First-principles data

crystal	space group	case	observed	functional	result
Y2Rh3Sn5	P21	Cd substituting for Sn (site 5 of 5), 1 in 20	-	DFT (r2SCAN)	unit-cell edge length a 4.420 Å; cell parameter along the b axis 7.180 Å; cell length c 13.43 Å; mean dopant–neighbour distance over the 12 closest atoms 3.095 Å; volumetric strain based on volume per atom 0.016 %
TaK3SeTe3	No. 160	-	-	DFT (r2SCAN)	unit-cell edge length a 12.21 Å; cell length c 7.080 Å
Hf2CN	No. 141	-	-	DFT (r2SCAN)	unit-cell edge length a 4.577 Å; cell length c 9.203 Å; volumetric mass density 13.20 g/cm3; mean nearest-neighbor separation 2.275 Å; shortest interatomic distance d_min 2.271 Å
FeSi-type RuGe	-	Sn_Ge, with 6.25% tin	-	DFT (r2SCAN)	unit-cell edge length a 4.877 Å; mean dopant–neighbour distance over the 13 closest atoms 2.853 Å; volumetric strain based on volume per atom 1.396 %
Sn4PdPtCa2	No. 38	Au_Pd, site fraction 1/4	-	DFT (r2SCAN)	unit-cell edge length a 7.445 Å; cell parameter along the b axis 4.445 Å; cell length c 11.28 Å; mean dopant–neighbour distance over the 9 closest atoms 3.015 Å; volumetric strain based on volume per atom 0.840 %
Cs3GeF7	No. 127	Sb_Ge, site fraction 1/4	-	DFT (r2SCAN)	unit-cell edge length a 8.416 Å; cell length c 6.315 Å; mean dopant–neighbour distance over the 6 closest atoms 2.032 Å; volumetric strain based on volume per atom 2.506 %
Al4Mo	No. 8	Cd_Mo (10-fold site), site fraction 1/6	-	DFT (r2SCAN)	unit-cell edge length a 5.268 Å; cell parameter along the b axis 17.89 Å; cell length c 5.124 Å; mean dopant–neighbour distance over the 10 closest atoms 2.823 Å; volumetric strain based on volume per atom 0.666 %
L12 GaFe3	-	Be_Fe, with 4.17% beryllium	-	DFT (PBEsol)	unit-cell edge length a 3.588 Å; mean dopant–neighbour distance over the 12 closest atoms 2.513 Å; volumetric strain based on volume per atom -0.836 %
Ba2Mg4InGa3	P-4m2	Zn substituting for Mg (site 2 of 3), 1 in 16	-	DFT (r2SCAN)	unit-cell edge length a 4.778 Å; cell length c 11.67 Å; mean dopant–neighbour distance over the 4 closest atoms 2.673 Å; volumetric strain based on volume per atom -1.167 %
Al3NiPtRh	No. 99	Pb_Al (next to 5 Al, 4 Ni and 4 Pt), site fraction 1/12	-	DFT (PBEsol)	unit-cell edge length a 2.956 Å; cell length c 9.301 Å; mean dopant–neighbour distance over the 13 closest atoms 2.824 Å; volumetric strain based on volume per atom 3.570 %
YCuTe2	P2/m	Sb substituting for Te (next to 2 Cu), 1 in 16	-	DFT (r2SCAN)	unit-cell edge length a 6.869 Å; cell parameter along the b axis 4.334 Å; cell length c 7.498 Å; mean dopant–neighbour distance over the 2 closest atoms 2.525 Å; volumetric strain based on volume per atom -0.524 %
In6Se3S5	No. 160	Cd_In (next to 4 S), site fraction 1/12	-	DFT (r2SCAN)	unit-cell edge length a 7.922 Å; cell length c 19.58 Å; mean dopant–neighbour distance over the 4 closest atoms 2.587 Å; volumetric strain based on volume per atom -0.609 %
CaF2	Fm-3m	-	a = 5.463 Å (fluorite type)	DFT (r2SCAN)	unit-cell edge length a 5.439 Å
CrNaSe2	No. 164	Ni_Cr, site fraction 1/9	-	DFT (r2SCAN)	unit-cell edge length a 3.741 Å; cell length c 6.830 Å; mean dopant–neighbour distance over the 6 closest atoms 2.531 Å; volumetric strain based on volume per atom -0.551 %
Pt2SnTiS8	No. 10	Rh_Pt (site 1 of 2), site fraction 1/4	-	r2SCAN+rVV10	unit-cell edge length a 6.198 Å; cell parameter along the b axis 3.543 Å; cell length c 10.71 Å; mean dopant–neighbour distance over the 6 closest atoms 2.375 Å; volumetric strain based on volume per atom -1.990 %
I	P2/c	-	-	rVV10	unit-cell edge length a 4.442 Å; cell parameter along the b axis 4.714 Å; cell length c 8.908 Å
InYSe2	No. 166	Hf_Y, site fraction 1/7	-	DFT (r2SCAN)	unit-cell edge length a 4.082 Å; cell length c 23.39 Å; mean dopant–neighbour distance over the 6 closest atoms 2.711 Å; volumetric strain based on volume per atom -1.654 %
In7P4As3	R3m	Sn substituting for In (site 1 of 7), 1 in 21	-	DFT (r2SCAN)	unit-cell edge length a 4.255 Å; cell length c 72.67 Å; mean dopant–neighbour distance over the 4 closest atoms 2.631 Å; volumetric strain based on volume per atom 0.859 %
KAgOsCl6	P1	-	-	DFT (PBEsol)	unit-cell edge length a 9.338 Å; cell parameter along the b axis 9.348 Å; cell length c 9.349 Å
Cs2ZnSnTe4	I-42m	-	-	DFT (r2SCAN)	unit-cell edge length a 9.226 Å; cell length c 7.364 Å
Co4Ni2Cu	P3m1	Ag substituting for Ni (site 3 of 4), 25% Ag	-	DFT (PBEsol)	unit-cell edge length a 2.501 Å; cell length c 28.50 Å; mean dopant–neighbour distance over the 12 closest atoms 2.630 Å; volumetric strain based on volume per atom 4.990 %
TlRbS	No. 156	-	-	DFT (r2SCAN)	unit-cell edge length a 4.338 Å; cell length c 6.376 Å
anosovite-type tantalum(V) nitride	-	Re_Ta (site 2 of 2), site fraction 1/18	-	DFT (r2SCAN)	unit-cell edge length a 3.860 Å; cell parameter along the b axis 10.26 Å; cell length c 10.30 Å; mean dopant–neighbour distance over the 6 closest atoms 2.072 Å; volumetric strain based on volume per atom -0.265 %
CaFe2BiO6	R3	Mn substituting for Fe (site 2 of 2), 25% Mn	-	DFT (r2SCAN)	unit-cell edge length a 5.443 Å; cell length c 13.37 Å; mean dopant–neighbour distance over the 6 closest atoms 1.922 Å; volumetric strain based on volume per atom -0.556 %
AlGaIr2Ca2	No. 15	Ag_Ir, site fraction 1/8	-	DFT (r2SCAN)	unit-cell edge length a 8.383 Å; cell parameter along the b axis 14.03 Å; cell length c 5.939 Å; mean dopant–neighbour distance over the 4 closest atoms 2.690 Å; volumetric strain based on volume per atom 1.916 %
VZn3Ga3	R-3m	-	-	DFT (r2SCAN)	unit-cell edge length a 5.284 Å; cell length c 13.50 Å
InZnPd4Sc2	No. 166	-	-	DFT (r2SCAN)	unit-cell edge length a 4.541 Å; cell length c 22.32 Å
Al2MoZr3N2	No. 156	-	-	DFT (r2SCAN)	unit-cell edge length a 3.199 Å; cell length c 14.03 Å
MgSc2MnO6	R-3	-	-	hybrid DFT (HSE06)	unit-cell edge length a 5.259 Å; cell length c 13.19 Å; volumetric mass density 4.182 g/cm3; mean nearest-neighbor separation 1.941 Å; shortest interatomic distance d_min 1.891 Å
YbCuSb2	-	(100) film, about 13 Å thick	-	DFT (PBEsol)	unit-cell edge length a 4.296 Å; cell parameter along the b axis 9.415 Å; mean nearest-neighbor separation 2.762 Å; vertical height h between the lowest and highest atoms 11.19 Å
ZrRhPdNi	Pmmm	Fe substituting for Rh, 1 in 8	-	DFT (PBEsol)	unit-cell edge length a 3.829 Å; cell parameter along the b axis 3.817 Å; cell length c 3.939 Å; mean dopant–neighbour distance over the 12 closest atoms 2.713 Å; volumetric strain based on volume per atom -0.235 %
B4P3As	No. 121	-	-	hybrid DFT (HSE06)	unit-cell edge length a 4.580 Å; cell length c 9.157 Å; volumetric mass density 3.649 g/cm3; mean nearest-neighbor separation 1.968 Å; mean interatomic distance between arsenic and its 4 nearest neighbouring atoms 2.048 Å